Within DFT-PBEsol, In4BAs3Sb2 [Cm] (on the lattice of Ga4BAs3Sb2) is found to have a density of states within about 0.2 eV of the Fermi energy of 0.057 states/eV per atom.
TiCo4Ge3 [I4/mmm] was studied in PBEsol+SOC, where its density of states within about 0.2 eV of the Fermi energy equals 0.888 states/eV per atom, its highest spin magnetic moment among all atomic sites equals 0.730 Bohr magnetons and its largest absolute orbital contribution to an atom's magnetic moment equals 0.035 Bohr magnetons.
Sr2LaWO6 [C2/m] was studied in AM05, where its density of states within about 0.2 eV of the Fermi energy equals 0.413 states/eV per atom.
Co2GaGe [Fm-3m] (+2.25% uniaxial strain along [111]) was studied in SCAN+rVV10, where its density of states within about 0.2 eV of the Fermi energy equals 0.320 states/eV per atom, its mean magnitude of the group velocity on the Fermi surface equals 6.140 10⁵ m/s, its near-EF spin polarization equals 19.78 % and its highest spin magnetic moment among all atomic sites equals 0.822 Bohr magnetons.
IrCoGa2 [P4/mmm] was studied in rSCAN, where its density of states within about 0.2 eV of the Fermi energy equals 0.287 states/eV per atom, its mean magnitude of the group velocity on the Fermi surface equals 6.034 10⁵ m/s, its near-EF spin polarization equals 23.68 % and its highest spin magnetic moment among all atomic sites equals 0.795 Bohr magnetons.
Within TM, Ti2Bi [I4/mmm] is found to have a density of states within about 0.2 eV of the Fermi energy of 1.173 states/eV per atom.
A two-dimensional structure of OsReO6 (+3.2% biaxial strain in its plane) was studied in DFT-PBEsol, where its density of states within about 0.2 eV of the Fermi energy equals 0.429 states/eV per atom, its near-EF spin polarization equals 13.41 %, its highest spin magnetic moment among all atomic sites equals 0.558 Bohr magnetons and its avg. in-plane σ2D (tension > 0) equals 9.661 N/m.
V6W [R-3] was studied in DFT-PBEsol, where its density of states within about 0.2 eV of the Fermi energy equals 1.473 states/eV per atom.
Within DFT-PBEsol, AlAgF6 [R-3] (-2% uniaxial strain along [0001]) (remark: doubtful: the average over energy may be far from the value at the Fermi level itself, and can even change the other way) is found to have a density of states within about 0.2 eV of the Fermi energy of 1.326 states/eV per atom.
Au2Mg [P63/mmc] (on the lattice of Au2Al) was studied in DFT-r2SCAN, where its density of states within about 0.2 eV of the Fermi energy equals 0.274 states/eV per atom.
rock-salt GaTe [Fm-3m] (+1% uniaxial strain along [110], other dimensions held) was studied in DFT-HSE06, where its density of states within about 0.2 eV of the Fermi energy equals 0.393 states/eV per atom and its mean magnitude of the group velocity on the Fermi surface equals 11.48 10⁵ m/s.
Within DFT (LDA), K2AlF6 [P-3m1] (at 20 GPa) is found to have a density of states within about 0.2 eV of the Fermi energy of 1.163 states/eV per atom.
Within TM, Pt2ZnGa2 [P-3m1] is found to have a density of states within about 0.2 eV of the Fermi energy of 0.288 states/eV per atom.
Ta4Mn3 [I4/mmm] (on the lattice of Ta4Mo3) was studied in DFT-PBEsol, where its density of states within about 0.2 eV of the Fermi energy equals 0.298 states/eV per atom.
FePt4Zn [P4/mmm] (-1.5% biaxial strain in the (001) plane) was studied in SCAN+rVV10, where its density of states within about 0.2 eV of the Fermi energy equals 0.470 states/eV per atom, its near-EF spin polarization equals -23.23 %, its highest spin magnetic moment among all atomic sites equals 3.236 Bohr magnetons and its average in-plane stress (σxx + σyy)/2 (tensile > 0) equals -5.440 GPa.
Within DFT-PBEsol, PdAl2 [Fm-3m] (-0.5% biaxial strain in the (110) plane) is found to have a density of states within about 0.2 eV of the Fermi energy of 0.384 states/eV per atom, a mean magnitude of the group velocity on the Fermi surface of 10.58 10⁵ m/s, a strain energy Es of 0.274 meV per atom and an average in-plane stress (σxx + σyy)/2 (tensile > 0) of -0.713 GPa.
NbV2Se4Te2 [P3m1] (on the lattice of NbMo2Se4Te2) was studied in r2SCAN+D3(BJ), where its density of states within about 0.2 eV of the Fermi energy equals 0.353 states/eV per atom, its near-EF spin polarization equals 9.10 % and its highest spin magnetic moment among all atomic sites equals 1.143 Bohr magnetons.
B2 TaRu [Pm-3m] was studied in DFT-PBEsol, where its density of states within about 0.2 eV of the Fermi energy equals 1.525 states/eV per atom and its mean magnitude of the group velocity on the Fermi surface equals 3.357 10⁵ m/s.
MgRuAl [Amm2] (on the lattice of MgRuGa) was studied in DFT-r2SCAN, where its density of states within about 0.2 eV of the Fermi energy equals 0.337 states/eV per atom.
φ-AgIn2 [I4/mcm] (+0.75% uniaxial strain along [001]) was studied in HISS, where its density of states within about 0.2 eV of the Fermi energy equals 0.316 states/eV per atom.
Nb2NiPt [P2/m] (-0.75% biaxial strain in the (001) plane) was studied in SCAN+rVV10, where its density of states within about 0.2 eV of the Fermi energy equals 0.933 states/eV per atom.
Within revTPSS, CuZnAs [P6_3mc] is found to have a density of states within about 0.2 eV of the Fermi energy of 0.087 states/eV per atom.
Within DFT-r2SCAN, SrCrO2 [P4/mmm] (on the lattice of SrCuO2) is found to have a density of states within about 0.2 eV of the Fermi energy of 0.297 states/eV per atom, a mean magnitude of the group velocity on the Fermi surface of 1.692 10⁵ m/s, a near-EF spin polarization of 74.45 % and a highest spin magnetic moment among all atomic sites of 3.433 Bohr magnetons.
TaW5Mo [Fmm2] (-4.5% biaxial strain in the (001) plane, other dimensions held) was studied in DFT-HSE06, where its density of states within about 0.2 eV of the Fermi energy equals 0.318 states/eV per atom, its strain energy Es equals 158.5 meV per atom and its average in-plane stress (σxx + σyy)/2 (tensile > 0) equals -39.65 GPa.
Co2Ni3Al3 [Amm2] (at 2.5 GPa) was studied in DFT-PBEsol, where its density of states within about 0.2 eV of the Fermi energy equals 0.680 states/eV per atom, its near-EF spin polarization equals -51.78 % and its highest spin magnetic moment among all atomic sites equals 0.727 Bohr magnetons.
V2Pb [I4/mmm] was studied in WC, where its density of states within about 0.2 eV of the Fermi energy equals 0.707 states/eV per atom and its mean magnitude of the group velocity on the Fermi surface equals 2.883 10⁵ m/s.
Within DFT-r2SCAN, SrPd5Ge2 [Immm] (at 12 GPa) is found to have a density of states within about 0.2 eV of the Fermi energy of 0.357 states/eV per atom.
WMn2Ge [P4/mmm] (+2.25% biaxial strain in the (001) plane, other dimensions held) was studied in DFT-r2SCAN, where its density of states within about 0.2 eV of the Fermi energy equals 0.320 states/eV per atom, its mean magnitude of the group velocity on the Fermi surface equals 3.962 10⁵ m/s, its strain energy Es equals 22.51 meV per atom and its average in-plane stress (σxx + σyy)/2 (tensile > 0) equals 12.35 GPa.
Within DFT-PBEsol, ScTi2FeO6 [R3] is found to have a density of states within about 0.2 eV of the Fermi energy of 0.388 states/eV per atom, a near-EF spin polarization of -98.92 % and a highest spin magnetic moment among all atomic sites of 3.405 Bohr magnetons.
Within DFT-PBEsol, W2TiS2Se4 [P3m1] is found to have a density of states within about 0.2 eV of the Fermi energy of 0.236 states/eV per atom.
Within BEEF-vdW, Pt5CuAl4 [P4/mmm] is found to have a density of states within about 0.2 eV of the Fermi energy of 0.292 states/eV per atom.
Within LAK, Sc2AuGa3 [P3m1] (+5.4% shear strain between [0001] and [11-20]) is found to have a density of states within about 0.2 eV of the Fermi energy of 0.232 states/eV per atom.